According to r2SCAN on HSE06 geometries, a Mn-on-Zr substitution in monoclinic zirconium oxide (charge 0, spin 3/2, about C1 symmetry, nucleus: O with 1 Mn at 2.03 Å and 3 Zr at 2.17 to 2.31 Å, 2.03 Å from the atom with the most spin) (remark: in a test radical the isotropic part was over 25% off the all-electron value) has an isotropic ¹⁷O hyperfine coupling a of -1.27 MHz and an axial ¹⁷O hyperfine coupling b (A∥ = a + 2b) of 1.81 MHz.
At the DD-PBE0 on HSE06 geometries level, a Hf-on-Al substitution adjacent to a Zr-on-Al substitution in alpha-aluminium oxide (charge -1, spin 1/2, about C1 symmetry, nucleus: O with 2 Al at 1.74 to 1.82 Å, 1 Hf at 2.09 Å and 1 Zr at 2.11 Å, 2.11 Å from the atom with the most spin) shows an isotropic ¹⁷O hyperfine coupling a of 1.44 MHz, an axial ¹⁷O hyperfine coupling b (A∥ = a + 2b) of -3.75 MHz, a quadrupole coupling eQVzz/h of ¹⁷O of -2.32 MHz and a net spin on the atom (in its Voronoi cell) of 0.051 electrons.
According to r2SCAN on HSE06 geometries, a N-on-O substitution adjacent to a Sn-on-Hf substitution in baddeleyite-type hafnium dioxide (charge 0, spin 1/2, on the O site with 3 Hf at a mean 2.08 Å, about C1 symmetry, nucleus: O with 4 Hf at 2.14 to 2.25 Å, 3.0 Å from the atom with the most spin) (remark: this charge is never the stable one; in a test radical the isotropic part was over 25% off the all-electron value) has an isotropic ¹⁷O hyperfine coupling a of -5.11 MHz and an axial ¹⁷O hyperfine coupling b (A∥ = a + 2b) of -2.49 MHz.